Formula  Symmetry  System  Method  Remark  Result
cubic Cu  Fm3̄m, No. 225  C atoms dispersed at random in the lattice interstices, c = 5.8/100 per lattice site  PBEsol  -  mass per unit volume 8.99 g/cm^3; volume change relative to the perfect crystal with the same number of lattice sites (uncertainty at least 0.5 percentage points) 4.8 %
tetragonal BaHg₂Tl₂  P4₂/mnm, No. 136  structure optimized with r2SCAN  LAK + Boltzmann transport with a constant mean free path  not checked against measurements  Δρ⊥/ρ0 (orbital, averaged over three axes, Bλ = 100 T·nm) 4.3 %; Δρ⊥/ρ0 (orbital, averaged over three axes, Bλ = 1000 T·nm) 66 %; longitudinal Lorentz-force magnetoresistance Δρ/ρ0 (three-axis mean, B × mean free path = 100 T nm) 2.3 %; longitudinal Lorentz-force magnetoresistance Δρ/ρ0 (three-axis mean, B × mean free path = 1000 T nm) 26 %
one boron atom on defect-free free-standing hexagonal bilayer SiO₂  -  saddle-point configuration for penetration  r2SCAN+rVV10  -  highest harmonic vibrational frequency of the guest (sheet fixed) 218 cm-1; 2nd largest harmonic wavenumber from the guest-only partial Hessian (sheet frozen) 198 cm-1; harmonic wavenumber of the guest with the sheet held still (3rd highest mode, negative if imaginary) -146 cm-1
otherwise clean InP(001)-2×4 with mixed dimers  -  reaction C2H5* + H* → C2H6(g) (recombinative desorption) at the two atoms of one dimer (In-C2H5 and P-H), 2.77 nm² cell  RPBE//r2SCAN+rVV10  r2SCAN+rVV10 missed its lab check on barriers; a higher saddle may lie on the way; the surface rearranged as it relaxed  activation energy Ea 1.55 eV; reverse reaction barrier relative to the adsorbed product state 1.94 eV
Si(100)-(2×1), with one OH and one H on each dimer, and every OH on the same side of the row  -  etch step (*Si)2(*SiH)Si(OH) + HF(g) + H2O(g) → (*Si)2(*SiH)SiF + H2O(g) + H2O(g) (HF replacing OH, with H2O as the proton's relay), 1.18 nm² cell  HSE06-D3(BJ)//r2SCAN+rVV10  not checked against measurements  total co-adsorption energy of the two molecules in the initial state, negative for binding -1.41 eV; E_rxn, isolated reactants to isolated products -0.30 eV; energy of the adsorbed product state with respect to the separated reactants -1.03 eV; ΔE_des for both gaseous products 0.73 eV
reaction Me-amd* → CH3NC(CH3)NCH2* + H* on Al/Rh-terminated RhAl(110)  -  Me-amd: N,N'-dimethylacetamidinate  optB88-vdW//rev-vdW-DF2  the same calculation in rev-vdW-DF2 missed its lab check  activation energy from the adsorbed reactant 0.79 eV
cubic NiSi₂  Fm3̄m, No. 225  free-standing (111) nanofilm (thickness 4.97 nm), 48 atomic layers thick, Si surface and Ni subsurface layers 0.78 Å apart on each side before relaxation, [101̄] transport at 300 K, resolved by projection onto atom-centered spheres  r2SCAN  -  layer-resolved ballistic conductance fraction (layer 19 from the top, Si plane) 1.1 %; layer-resolved ballistic conductance fraction (layer 20 from the top, Ni plane) 4.0 %; layer-resolved ballistic conductance fraction (layer 21 from the top, Si plane) 1.1 %; layer-resolved ballistic conductance fraction (layer 22 from the top, Si plane) 1.1 %; layer-resolved ballistic conductance fraction (layer 23 from the top, Ni plane) 3.9 %; layer-resolved ballistic conductance fraction (layer 24 from the top, Si plane) 1.1 %
gaseous Ti(NH2)⁻  -  triplet, anion of: amidotitanium  ωB97X-D3(BJ)  -  distance between Ti and N 1.988 Å
zincblende Al₀.₆₇Sc₀.₃₃N with 12.5% Si and 4.17% charge-compensating vacancies on the cation sublattice  -  cell and ions relaxed to zero stress, single Al₂₄Sc₁₆Si₆N₄₈ SQS cell  HSE06 on r2SCAN+rVV10 geometries  not checked against measurements  energy relative to the wurtzite phase 103.1 meV per formula unit
otherwise H-covered 4H-SiC(0001) with bilayer steps  -  reaction BH3(g) → BH2* + H* (dissociative adsorption; BH2 goes to the C atom and H to the Si atom) at an atom of a step's edge and the lower terrace's nearest (bare C and bare Si), 2.62 nm² cell  r2SCAN+rVV10  not checked against measurements  reaction energy from separated reactants to product -3.85 eV
unsupported (100) slab of rutile SnO₂ (space group P42/mnm) containing 4 cation layers  -  pristine surface  one-shot HSE06 on r2SCAN+rVV10 orbitals and geometries  not checked against measurements; a one-shot gap may be too wide; the k-mesh can miss a band edge  electron affinity averaged over both surfaces 6.03 eV; calculated bandgap energy (counting any surface states) 3.17 eV
a free-standing (110) film of 8 cation layers cut from polar orthorhombic (Pca21) HfO2  -  polar axis c, 2×1 cell, bare  one-shot HSE06 on r2SCAN+rVV10 orbitals and geometries  not checked against measurements; the k-mesh can miss a band edge  E_vac − E_VBM averaged over both surfaces 6.61 eV; electron affinity averaged over both surfaces 1.38 eV; calculated bandgap energy (counting any surface states) 5.22 eV
non-crystalline In–Ga–Zn oxide with [In]:[Ga]:[Zn] = 5:1:6  -  O atom (bonded to 1 In, 1 Ga and 2 Zn at 1.88 to 2.29 Å), pristine structure from quench run 3  HSE06 on r2SCAN geometries  such values missed their lab check; a learned potential made the glass  NQCC C_Q for ¹⁷O -2.10 MHz
non-crystalline In–Ga–Zn oxide with [In]:[Ga]:[Zn] = 4:1:1  -  Ga atom (with a share of the trapped electrons; neighbours O at 1.84, 1.89 and 1.97 Å; nearest metal In at 2.71 Å; 2.24 Å from the defect) at an O vacancy holding one H (charge -1; as H on metal; the missing O was bonded to 2 In and 2 Ga; nearest metals Ga at 1.8 Å, Ga at 2.2 Å, In at 2.3 Å, In at 2.3 Å and Ga at 3.4 Å)  r2SCAN  such values missed their lab check; a learned potential made the glass; the structure isn't a minimum in HSE06; it may ionize in a larger cell; metals trap two of the electrons, and in HSE06 such forms are almost never as stable as charge +1  ⁷¹Ga QCC (C_Q) -27.6 MHz; EFG tensor asymmetry 0.61
amorphous Si₃N₄ with surface densities of 4.3 NH₂ and 4.3 NH per nm²  -  reaction N-H* + SiHCl3 → N-SiHCl2* + HCl, cell footprint 1.16 nm²  optB88-vdW//r2SCAN+rVV10  r2SCAN+rVV10 missed its lab check on barriers; its edge-sharing tetrahedra may be unusually reactive; one patch of a glass that a learned potential made; the slab has a lower form  saddle-point energy relative to the isolated reactants -0.42 eV
aqueous-phase silicon–nitrogen bond scission by F⁻ in silicon oxynitride modeled as the Si(OSiH₃)₂(OH)-NHSiH₃ cluster  -  explicit solvation by 3 further H2O, 1 mol dm⁻³ etchant, by an associative mechanism  LC-ωPBE-D3(BJ)/SMD//B3LYP-D4  this method missed its lab check; in ωB97M-V/SMD it lies below a neighboring minimum, so is no barrier from that side  ΔG(isolated reactants → Si–N cleavage TS4) at 25 °C 45.8 kJ mol⁻¹
amorphous Ta₂O₅ surface with an OH density of 4.7 nm⁻²  -  reaction O-H* + MoCl5 → O-MoCl4* + HCl at a full inhibitor layer of (dimethylamino)trimethylsilane (bound by SiMe3(NMe2) + H* → SiC3H9* + C2H7N; 3.9 per nm²), less one molecule per cell,, surface cell area 1.27 nm², p = 10 Pa  transition-state theory on optB88-vdW//r2SCAN+rVV10  not checked against measurements; from a constrained structure, not a true saddle; one patch of a glass that a learned potential made; the slab has a lower form; the true top may be higher; with estimated vibrations  Arrhenius activation energy of the surface reaction starting from the adsorbed state at 400 °C 1.34 eV; log10 of the rate constant from the adsorbed state in s⁻¹ at 400 °C 2.4; log10 of the probability of reaction per gas-surface collision at 400 °C -10.2
gas-phase dissociative ionization e⁻ + Hdmpd → CH3C(CH)CH3 + CH3CCH2⁺ + 2 e⁻  -  parent molecule: 2,4-dimethyl-1,3-pentadiene  B2GP-PLYP-D3(BJ)//ωB97X-D3(BJ)  this method's mean absolute error is over its lab check's limit  Eth (thermochemical, 0 K) 12.15 eV
amorphous Al₂O₃ surface with an OH density of 7.2 nm⁻²  -  MoO2Cl2 adsorbed on a full inhibitor layer of tris(dimethylamino)(methyl)silane (bound by SiMe(NMe2)3 + H* → SiC5H15N2* + C2H7N; 1.8 per nm²), less one molecule per cell,, surface cell area 1.11 nm², p = 10 Pa  transition-state theory on optB88-vdW//r2SCAN+rVV10  not checked against measurements; one patch of a glass that a learned potential made; the slab has a lower form; with estimated vibrations  log10 of the equilibrium site occupancy (fraction of sites) by the intact molecule at 400 °C, neglecting reactions -2.9
amorphous ternary oxide containing gallium and zinc in a mole ratio of 5 to 1  -  Zn atom (neighbours O at 1.88, 1.92, 1.97 and 2.00 Å; nearest metal Ga at 3.00 Å; 2.52 Å from the defect) at interstitial H (charge +1; as a hydroxyl; nearest metals Ga at 2.5 Å, Ga at 2.5 Å, Zn at 2.5 Å, Zn at 2.5 Å and Ga at 2.6 Å)  LAK on r2SCAN geometries  such values missed their lab check; a learned potential made the glass; includes a lasting rearrangement of the glass  C_Q (e²qQ/h) of ⁶⁷Zn 18.9 MHz; EFG tensor asymmetry 0.17
wurtzite-type GaN with zinc substituted on 12.5% and tin on 12.5% of the cation sites  -  fully relaxed, single Ga₃₆Zn₆Sn₆N₄₈ SQS, single domain  r2SCAN+rVV10  this method missed its lab check  piezoelectric charge constant d33 3.7 pm/V; piezoelectric charge constant d31 -1.9 pm/V; piezoelectric charge constant d15 -4.0 pm/V; d33,f piezo coefficient of a clamped thin film (c-axis direction) 2.66 pm/V
RP-phase Sr₄Ti₃O₁₀  -  (001) film at 0% biaxial strain, space group Cmce, the ideal Ruddlesden-Popper cell's axes a ≤ b, single domain at 0 K and fixed strain  PBEsol  the same calculation in r2SCAN+rVV10 missed its lab check  relative permittivity normal to the film between −1 and +1 MV/cm 39.8; electric-field-induced polarisation normal to the film plane at 1 MV/cm 3.44 μC/cm²; energy density ∫E dP on charging to 1 MV/cm along the surface normal 1.72 J/cm³
am-Ga₂O₃  -  O atom (neighbours Ga at 1.83 Å (which has 4 O), Ga at 1.92 Å (5 O), Ga at 1.93 Å (4 O)), quenched structure 2, no defects, broadening of 1 eV, energy axis shifted so the ZnO peak matches experiment  LAK with a full core hole on r2SCAN geometries  not checked against measurements; a learned potential made the glass  σ_peak (O K-edge absorption, 1st of 4 peaks) 1.16 Mb; maximum cross-section σ_max of O K-edge absorption peak 2 of 4 0.82 Mb; O K-edge XAS peak height (absolute cross section, 3rd of 4 peaks) 0.99 Mb; peak absorption cross section σ_peak at the oxygen K edge (4th peak out of 4) 0.52 Mb
reaction Al(CH3CH(CH2)CH3)(Cp)* → Al(CH3CH(CH2)CH3)* + (Cp)* on Al-terminated Al3Ta(110)  -  -  rev-vdW-DF2  -  transition-state Al–C bond length for the bond being broken 2.69 Å; imaginary frequency of the transition state (magnitude, rigid slab) 60 cm-1; total net Bader charge of the adsorbed species in the TS geometry -0.36 e; zero-point energy contribution to the forward activation barrier -0.02 eV